DFT results

Calculations on MoCl5 adsorbed on a full inhibitor layer of acetic acid (bound by AcOH + OH* → C2H3O2* + H2O; 3.9 per nm²) on amorphous Ta2O5 with 4.7 OH per nm² (1.27 nm² cell) with transition-state theory on r²SCAN+rVV10 (remark: not checked against measurements; one patch of a glass that a learned potential made; the slab has a lower form; with estimated vibrations) yield a log10 of the prefactor of molecular desorption in s⁻¹ at 400 °C of 17.4.